Q: What does DFT (PBE) give for CuGaPt₂ (No. 225)?
A: The net magnetization is 0.0 μB/atom.

Q: What does DFT (r2SCAN) give for Pt₅Si₂ (No. 15)?
A: The net magnetization is 0.0 μB/atom.

Q: What does r2SCAN+rVV10 give for CCoY (No. 131)?
A: The net magnetization is 0.0 μB/atom.

Q: What does DFT (r2SCAN) give for HoMoSiB2 (P21/m) (remark: 4f moments left out)?
A: The net magnetization is 0.0 μB/atom.

Task: estimate the DFT (r2SCAN) result for cotunnite-type NOTa.
Answer: net magnetization 0.0 μB/atom

Q: What does r2SCAN+rVV10 give for AgCl₃Ge (No. 146)?
A: The net magnetization is 0.0 μB/atom.

Task: estimate the DFT (r2SCAN) result for ThPd2Ge2 (I4/mmm).
Answer: net magnetization 0.0 μB/atom

Task: estimate the optB86b-vdW result for CdCuI₃ (No. 166).
Answer: net magnetization 0.0 μB/atom